Calculated properties

| crystal | case | functional | remark | energy change on moving the solute from a substitutional site in bulk Cu to the segregation site [eV] |
|---|---|---|---|---|
| W at the Σ11 (113)[1-10] symmetric tilt grain boundary in fcc Cu | substituting on the most compressed Cu site, one solute atom per 0.85 nm² | DFT-r2SCAN | this method missed its lab check | -0.07 |